amorphous Al₂O₃ film surface with an areal OH density of 7.2/nm², reaction [C2H5O]* + Mo(NtBu)2(NMe2)2 → NMe2* + [C2H5O]Mo(NtBu)2(NMe2) (Mo(NtBu)2(NMe2)2 = bis(tert-butylimido)bis(dimethylamido)molybdenum) at a full inhibitor layer of ethanol (bound by EtOH + OH* → C2H5O* + H2O; 5.4 per nm²), less one molecule per cell,, at a gas pressure of 10 Pa, in a 1.11 nm² simulation cell | transition-state theory on optB88-vdW//r2SCAN+rVV10 (remark: not checked against measurements; from a constrained structure, not a true saddle; in the adsorbed product the ligand only bridges to the surface; one patch of a glass that a learned potential made; the constraint may raise the top; the slab has a lower form; with estimated vibrations) | lg(k_rev/s⁻¹), T = 250 °C: 8.1
bare TiN(100), reaction CoCp(CO)2 → Co(CO)2* + C5H5* (CoCp(CO)2 = dicarbonyl(cyclopentadienyl)cobalt), 1.16 nm² cell, gas at 10 Pa | transition-state theory on rev-vdW-DF2//r2SCAN+rVV10 (remark: this method missed its lab check on sticking probabilities; a higher saddle may lie on the way; a lower path may exist; the saddle may be that of another motion) | lg(k_rev/s⁻¹), T = 250 °C: 11.8